YbIrSi in Pnma
functional: r2SCAN meta-GGA
lowest plasmon frequency: 17.16 eV
spectral width of the hyperbolic regime: 0.00 eV

Co<sub>2</sub>MnGe in Fm-3m
functional: r2SCAN meta-GGA
lowest plasmon frequency: 17.84 eV

LuNi<sub>4</sub>Sn in F-43m
functional: r2SCAN meta-GGA
lowest plasmon frequency: 15.24 eV

MnIr<sub>3</sub>Al<sub>4</sub> in Pmmm
functional: r2SCAN meta-GGA
lowest plasmon frequency: 21.40 eV
spectral width of the hyperbolic regime: 0.00 eV

ZrCuGa in P63/mmc
functional: r2SCAN meta-GGA
lowest plasmon frequency: 14.56 eV

Gd<sub>2</sub>Tl in P6<sub>3</sub>/mmc
functional: r2SCAN meta-GGA
lowest plasmon frequency: 10.96 eV